| formula | system | method | remark | common logarithm of the equilibrium vapor pressure in Pa at -25 °C | common logarithm of the equilibrium vapor pressure in Pa at 25 °C | common logarithm of the equilibrium vapor pressure in Pa at 75 °C | T_sub(P_vap = 1 Torr) [K] |
|---|---|---|---|---|---|---|---|
| Sn(NO3)4(cr) | molecular crystal in the P21/c structure, primitive cell of 4 formula units | r²SCAN-D4//rev-vdW-DF2 | the same calculation in rev-vdW-DF2 missed its lab check on differences between like compounds; melting and decomposition are ignored | -0.9 | 1.9 | 3.9 | 303 |